When Ba5OSe4 (I4) is calculated with r2SCAN+rVV10 and r2SCAN, the maximum longitudinal piezoelectric coefficient e33* is 0.39 C m⁻², the maximum d33 over all directions is 5.1 pC/N, the maximum shear piezoelectric coefficient d is 8.6 pC/N, the magnitude of the hydrostatic piezoelectric coefficient dh is 2.8 pC/N, the longitudinal piezoelectric g constant maximised over direction is 48.5 mV m/N and the maximum thickness-mode electromechanical coupling coefficient k_t² is 1.7 %.
When calcium chromite (Pmmn) is calculated with r2SCAN+U, the specific heat cv at 298 K is 0.617 kJ/(kg K).
When the inner-shell 2p electrons of Ti atoms in Sr2Ti3O8 (C2/m) (reference: titanium, in space group 194) is calculated with r²SCAN, the core-electron binding energy (CEBE) measured from the VB top is 455.23 eV, the core-level binding energy shift is 1.43 eV, the initial-state core-level shift is -0.52 eV and the final-state contribution to the core-level shift is 1.95 eV.
We ran r²SCAN on Sr2Hf7O16 (R-3) (at 300 K) and found that its median mean free path of heat-carrying phonons is 43 nm, its median speed of heat-carrying phonons is 3.1 km/s and its median lifetime of heat-carrying phonons is 13 ps.
When Mn2ZrF8·6H2O (C2/c) is calculated with r2SCAN+U+rVV10 and HSE06, the ε_inf is 2.25, the ionic dielectric constant ε_ion is 4.16, the refraction index is 1.50, the birefringence δ is 0.017, the below-bandgap Fresnel reflectance is 0.040 and the electronic polarizability volume is 18.3 Å³ per formula unit.
When p-type carriers in SrTi2O5 (C2) is calculated with r2SCAN + spin-orbit coupling, the highest power factor normalised by the relaxation time at room temperature is 6.7 ×10¹⁰ W/(m K² s), the highest power factor normalised by the relaxation time at 600 K is 10 ×10¹⁰ W/(m K² s) and the highest power factor normalised by the relaxation time at 900 K is 13 ×10¹⁰ W/(m K² s).
When ZnMn2SnO6 (R3) is calculated with r2SCAN+U and HSE06, the band center of the strongest IR absorption is 476 cm⁻¹, the absolute infrared intensity of the most intense band is 3320 km/mol, the sum of infrared (IR) band intensities is 7721 km/mol and the maximum polar LO phonon wavenumber is 637 cm⁻¹.
When Rh2Al5 (P63/mmc) is calculated with r²SCAN, the (s11 + s12) at T = 0 K is 3.45 1/TPa, the 0 K compliance matrix element S13 is -0.94 1/TPa and the 0 K compliance matrix element S33 is 4.08 1/TPa.